Computed values

- MnZnSn in P4/nmm: optB88-vdW (remark: not the ground state) calculated bandgap energy 0.00 eV
- AuGaNi2 in P4/mmm: HSE06 hybrid DFT bulk elastic modulus 177 GPa
- AgSeO3 in P21/m: HISS (remark: without LO-TO splitting) top zone-centre optical mode 910 1/cm
- CdSnSe in P3m1: DFT (PBEsol) θD from the mean sound velocity 190.3 K
- Ag8Au2InSb in C2/m, at 10 GPa: DFT (PBEsol) (remark: without LO-TO splitting) top zone-centre optical mode 196 1/cm
- HfN4Nb2W in Pmm2: DFT (PBEsol) frequency of the lowest Γ-point optical mode (negative values denote imaginary frequencies) 130.0 1/cm, EPC constant λ 0.188, 300 K electron mean free path 11.15 nm
- K2GeBr4 in C2/m: DFT-LDA formation enthalpy -1.51 eV atom⁻¹
- AgSn2Te3 in Immm, +3% uniaxial strain along [010], other dimensions held: HSE06 hybrid DFT frequency of the lowest Γ-point optical mode (negative values denote imaginary frequencies) -42.92 1/cm
- CoPt2 in Immm: PBEsol+DMFT largest persistent d-electron local moment in the paramagnet 1.419 Bohr magnetons, maximum instantaneous local moment of a d shell 1.856 Bohr magnetons, effective mass enhancement 2.527
- ordered Rb2Se0.5Te0.5 in R-3m, -3.6% biaxial strain in the (11-20) plane: DFT-LDA mean atomic volume 41.6 Å3/atom
- Cs2HgTe2 in I4/mmm: DFT (PBEsol) electron band mass 0.40 mₑ
- Cs2KRbAu4Se4 in Imm2: mBEEF mean atomic volume 36.8 Å3/atom